RPBE gives C substituting for Si at the Σ5 (310)[001] symmetric tilt grain boundary in fluorite CoSi2 (1.12 solute atoms per nm²) (remark: not checked against measurements; a lower structure may exist) an E_seg (best site, relative to the matching site in bulk CoSi₂, negative if bound) of -1.74 eV.